[r²SCAN with HSE06's shift] amorphous (SiO2)0.671(Al2O3)0.092(TiO2)0.173(B2O3)0.064 (remark: a learned potential made the glass): refractive index (633 nm) = 1.563
[r²SCAN+rVV10] amorphous Ge35As20Se45 (remark: a learned potential made the glass): mass per unit volume = 4.679 g/cm^3, Young's modulus E = 27.1 GPa, mean coordination = 2.89, avg. bond length = 2.441 Å, formation energy = -0.0939 eV/atom
[DFT-r2SCAN] amorphous Si0.63Sr0.37O0.732N0.599 (remark: a learned potential made the glass): zero-frequency dielectric constant = 10.4
[DFT-r2SCAN] amorphous Co44Fe44P12 (remark: a learned potential made the glass): mass per unit volume = 7.819 g/cm^3, mean coordination = 12.4, avg. bond length = 2.545 Å, formation energy = -0.0548 eV/atom
[a learned potential] amorphous (SiO2)0.837(Al2O3)0.163: density (d) = 2.312 g/cm^3, atom density = 69.22 atoms/nm³, mean cation coordination number = 4.042
[r²SCAN with HSE06's shift] amorphous (Al2O3)0.344(Y2O3)0.183(SiO2)0.29(HfO2)0.183 (remark: a learned potential made the glass): computed Tauc gap = 5.98 eV, refractive index (633 nm) = 1.772
[r²SCAN with HSE06's shift] amorphous (TiO2)0.48(ZrO2)0.29(SiO2)0.23 (remark: a learned potential made the glass): computed Tauc gap = 4.37 eV, refractive index (633 nm) = 2.059
[r²SCAN+rVV10] amorphous Si73K27 oxide (remark: a learned potential made the glass): mass per unit volume = 2.312 g/cm^3, Young's modulus E = 44.7 GPa, mean cation coordination number = 4.73, avg. bond length = 2.099 Å, formation energy = -2.86 eV/atom
[DFT-HSE06] amorphous SiO1.063N0.624 (remark: a learned potential made the glass): computed Eg including tail states = 4.38 eV
[DFT-r2SCAN] amorphous (SiO2)0.596(MgO)0.34(Al2O3)0.064 (remark: a learned potential made the glass): zero-frequency dielectric constant = 6.53
[DFT-r2SCAN] amorphous (In2O3)0.282(ZnO)0.526(SnO2)0.192 (remark: a learned potential made the glass): zero-frequency dielectric constant = 14.3
[r²SCAN with HSE06's shift] amorphous Ge33Te32Se35 (remark: a learned potential made the glass): refractive index (1550 nm) = 3.204
[DFT-r2SCAN] amorphous Co85B15 (remark: a learned potential made the glass): mass per unit volume = 8.528 g/cm^3, mean coordination = 12.3, avg. bond length = 2.431 Å, formation energy = 0.0629 eV/atom
[DFT-r2SCAN] amorphous (In2O3)0.607(Al2O3)0.179(SiO2)0.107(SnO2)0.107 (remark: a learned potential made the glass): zero-frequency dielectric constant = 12.7
[r²SCAN+rVV10] amorphous (SiO2)0.667(Ta2O5)0.333 (remark: a learned potential made the glass): mass per unit volume = 4.958 g/cm^3, Young's modulus E = 76.5 GPa, mean cation coordination number = 4.72, avg. bond length = 1.805 Å, formation energy = -2.98 eV/atom
[r²SCAN+rVV10] amorphous (B2O3)0.504(SiO2)0.496 (remark: a learned potential made the glass): mass per unit volume = 1.899 g/cm^3, Young's modulus E = 27.1 GPa, mean cation coordination number = 3.32, avg. bond length = 1.467 Å, formation energy = -2.67 eV/atom